DFT results

We ran optB88-vdW//rev-vdW-DF2 on the reaction of adsorbed MoO$_2$(NH) to form adsorbed MoO(OH)N at the molybdenum/nitrogen-terminated (001) face of beta-phase Mo$_2$N (remark: the same calculation in rev-vdW-DF2 missed its lab check) and found that its forward barrier E$_a$,fwd, referenced to the adsorbed reactant is 1.81 eV. When the dissociation of adsorbed SiCH3 into adsorbed CH3 and Si on Ir(111) is calculated with rev-vdW-DF2 (remark: this method missed its lab check), the forward barrier E$_a$,fwd, referenced to the adsorbed reactant is 1.47 eV. We ran rev-vdW-DF2 on POF$_3$* dissociation to PF$_3$* + O* at the (211) surface of rhodium (remark: this method missed its lab check) and found that its forward barrier E$_a$,fwd, referenced to the adsorbed reactant is 0.07 eV and its transition-state level on the energy profile, with the gas-phase reactant as zero is -0.79 eV. We ran optB88-vdW//rev-vdW-DF2 on the surface dissociation step C$_2$H$_2$(ad) → 2 CH(ad) on Al$_3$Sc(111), Al/Sc termination (remark: the same calculation in rev-vdW-DF2 missed its lab check) and found that its forward barrier E$_a$,fwd, referenced to the adsorbed reactant is 1.01 eV and its transition-state level on the energy profile, with the gas-phase reactant as zero is -1.35 eV. When the reaction RuO(MeCp)* → RuO* + (MeCp)* on Ru(0001) is calculated with rev-vdW-DF2 (remark: this method missed its lab check; DFT didn't follow the whole path), the forward barrier E$_a$,fwd, referenced to the adsorbed reactant is 1.13 eV. When SiH$_2$I$_2$* → SiH$_2$I* + I* on the Si-terminated NiSi$_2$(111) surface is calculated with r2SCAN+rVV10//rev-vdW-DF2 (remark: the same calculation in rev-vdW-DF2 missed its lab check), the forward barrier E$_a$,fwd, referenced to the adsorbed reactant is 0.31 eV and the transition-state level on the energy profile, with the gas-phase reactant as zero is -0.24 eV. We ran optB88-vdW//rev-vdW-DF2 on SiBrI* → SiI* + Br* on the Si-terminated C54-TiSi$_2$(111) surface (remark: the same calculation in rev-vdW-DF2 missed its lab check; the saddle has no imaginary mode on a rigid slab) and found that its forward barrier E$_a$,fwd, referenced to the adsorbed reactant is 0.46 eV. When the reaction SiClI* → SiI* + Cl* on Si-terminated TiSi(210) (axes b < c < a) is calculated with RPBE//rev-vdW-DF2, the forward barrier E$_a$,fwd, referenced to the adsorbed reactant is 0.21 eV. We ran r2SCAN+rVV10//rev-vdW-DF2 on the reaction CH2NH2* → CH2NH* + H* on Si-terminated Mo3Si(110) (remark: the same calculation in rev-vdW-DF2 missed its lab check) and found that its forward barrier E$_a$,fwd, referenced to the adsorbed reactant is 1.39 eV. We ran optB88-vdW//rev-vdW-DF2 on the reaction SiH2OC(CH3)(CHC(CH3)(O))* → acac* + SiH2* on Mo(111) (acac: acetylacetonate) (remark: the same calculation in rev-vdW-DF2 missed its lab check; the barrier may be too low, as DFT didn't follow the whole path) and found that its forward barrier E$_a$,fwd, referenced to the adsorbed reactant is 0.44 eV. When the reaction C2H2* → 2 CH* on Si-terminated tetragonal MoSi2(112) is calculated with RPBE//rev-vdW-DF2 (remark: the surface itself rearranges), the forward barrier E$_a$,fwd, referenced to the adsorbed reactant is 1.12 eV and the transition-state level on the energy profile, with the gas-phase reactant as zero is -0.52 eV. When CH$_3$C(CH$_2$)CH$_3$* → CH$_3$C(CH)CH$_3$* + H* on the Al-terminated Al$_3$Ti(110) surface is calculated with optB88-vdW//rev-vdW-DF2 (remark: the same calculation in rev-vdW-DF2 missed its lab check; the surface itself rearranges), the forward barrier E$_a$,fwd, referenced to the adsorbed reactant is 1.14 eV and the transition-state level on the energy profile, with the gas-phase reactant as zero is 0.56 eV.